{"compound": "Na₂UBr₆", "space_group": "No. 164", "method": "r²SCAN+U", "effective density of states in the valence band at room temperature [cm^-3]": 8.5e+20, "E(VB) − E(VB−1) in the spin channel of the valence-band maximum [eV]": 0.00, "splitting between the highest spin-up and highest spin-down valence states [eV]": 0.70}